Calculations on a substitutional Bi impurity at the Ga site (BiGa) in corundum-type gallium oxide with r2SCAN with HSE06 band edges (remark: spin-orbit coupling matters here, and is left out; a charge may not be stable; the host's gap may be too narrow) yield a (2+/+) thermodynamic transition level above the valence band edge of 2.25 eV, a (2+/+) thermodynamic transition level below the conduction band edge of 2.39 eV, a (+/0) thermodynamic transition level above the valence band edge of 2.46 eV and a (+/0) thermodynamic transition level below the conduction band edge of 2.18 eV.

Calculations on Sr on Zr's site in monoclinic ZrO2 [P21/c] (in its lowest form at each charge) with r2SCAN meta-GGA (remark: not checked against measurements) yield a ΔV_rel (q = -2, EF = EV) of 14.3 Å³, a relaxation volume in charge state -2 with the Fermi level at the conduction band minimum of 14.1 Å³, a dE_f/dε_∥ ((001) biaxial strain, tension positive, charge state -2, EF = E_VBM) of -298 meV/% and a ∂E_form/∂ε for [100] uniaxial loading with free lateral relaxation, tensile strain positive, charge -2, Fermi energy at the VBM of -141 meV/%.

With r2SCAN+rVV10//rev-vdW-DF2, we obtain for the reaction Ru(acac)2(CO)2* → Ru(acac)2(CO)* + CO* on Al-terminated RuAl(100) (acac: acetylacetonate) (remark: this method puts whole depositions too far uphill) a reaction energy for separately adsorbed reactants and products of -1.10 eV.

With a collision-limit estimate on r2SCAN-D4//PBE0-D3(BJ), we obtain for the gas-phase reaction SiPh(NMe2)3 → Si(NMe2)3 + Ph (remark: not checked against measurements) an upper bound on log10(k∞/s⁻¹) at 200 °C of -22.5, an upper bound on log10(k∞/s⁻¹) at 300 °C of -15.0 and an upper bound on log10(k∞/s⁻¹) at 400 °C of -9.7.

Calculations on an O atom (bonded to 1 Ga and 3 Zn; 3.17 Å from the defect) at an O vacancy (charge 0; the missing O was bonded to 1 In and 2 Zn; nearest metals Zn at 1.7 Å, Zn at 1.7 Å, In at 2.5 Å, Ga at 3.6 Å and Zn at 3.6 Å) in amorphous InGaZnO4 (cooled at 270 K/ps) with r2SCAN meta-GGA (remark: not checked against measurements; a learned potential made the glass; with the core hole its sign may differ) yield an O 1s binding energy shift in the initial-state approximation, relative to the O mean in the pristine film of 0.51 eV and an initial-state contribution to the O 1s binding energy shift, referenced to the same atom with no defect present of 0.19 eV.

Calculations on an O atom (bonded to 2 Si at 1.64 to 1.68 Å with an angle of 126°; 2.7 Å from the defect's centre; 1.8 Å into the amorphous SiO2 from the SiO2/HfO2 interface nearest the channel's lower face) at an O vacancy (charge 0; 1.3 Å into the amorphous SiO2 from the Si/SiO2 interface at the channel's lower face) in a stack of Si(001)/SiO₂/HfO₂ stack with PBEsol ΔSCF on HSE06 geometries (remark: atoms' shifts narrowly missed their lab check; one small model of the interface) yield an EB(O 1s) − mean EB(O 1s, interior of defect-free a-SiO₂ on the upper channel face) of -0.18 eV, an initial-state part of the O 1s shift (relative to the mean line inside the amorphous SiO2 on the channel's upper face without the defect) of 0.28 eV and a final-state (screening) part of the O 1s shift (relative to the mean line inside the amorphous SiO2 on the channel's upper face without the defect) of -0.46 eV.

With ωB97M-V/SMD//B3LYP-D4, we obtain for the aqueous cleavage of the Si-O bond of Si(OH)-O at a bridgehead of the cage Si(OSiH2O)3SiH (a cluster model of SiO2) by acid hydrolysis with H3O⁺ (associative attack at 1 molar etchant, with 3 more water molecules included explicitly) (remark: this method missed its lab check; probably too high, as the hydronium must stay beside the bond) an electronic energy ΔE of the product complex referenced to the free reactants of -30.5 kJ/mol.

With rev-vdW-DF2, we obtain for SiCl2CH3 adsorbed on Ir(111) (remark: this method missed its lab check) a ΔEf [CH₄(g)/SiH₄(g)/HCl(g)/H₂(g) reference] of -3.32 eV.